Simulation summary

Ca2VPt3Si4 (space group P-4m2)
functional: DFT (r2SCAN)
N(E_F): 0.47 per eV per atom

Ti3WGa2 (space group P4/mmm)
functional: DFT (r2SCAN)
N(E_F): 0.44 per eV per atom

Fe2P3Se (space group No. 6)
functional: DFT (r2SCAN)
N(E_F): 0.16 per eV per atom

Ti4VSe8 (space group No. 12)
functional: DFT (r2SCAN)
N(E_F): 0.44 per eV per atom

Ca3Ni4Al4 (space group No. 217)
functional: DFT (r2SCAN)
N(E_F): 0.42 per eV per atom

BaAu6Ge4 (space group No. 1)
functional: DFT (r2SCAN)
N(E_F): 0.29 per eV per atom

LaYSe2 (space group No. 166)
functional: r2SCAN+rVV10
N(E_F): 0.52 per eV per atom

Fe2RuGa (space group No. 123)
functional: DFT (r2SCAN)
N(E_F): 0.47 per eV per atom

La3Mg3Co2 (space group C2/m)
functional: DFT (r2SCAN)
N(E_F): 0.68 per eV per atom

SrFe2Rh3 (space group P6/mmm)
functional: DFT (r2SCAN)
N(E_F): 0.61 per eV per atom

La2ZnGa (space group No. 225)
functional: DFT (r2SCAN)
N(E_F): 0.97 per eV per atom

Zr2Rh5Si (space group No. 55)
functional: DFT (r2SCAN)
N(E_F): 0.43 per eV per atom

CaPtSi2 (space group No. 63)
functional: DFT (r2SCAN)
N(E_F): 0.29 per eV per atom

HfTaC2 (space group R-3m)
functional: DFT (r2SCAN)
N(E_F): 0.27 per eV per atom

YPt4Ga (space group No. 63)
functional: DFT (r2SCAN)
N(E_F): 0.39 per eV per atom

Pt5P2 (space group No. 15)
functional: DFT (r2SCAN)
N(E_F): 0.40 per eV per atom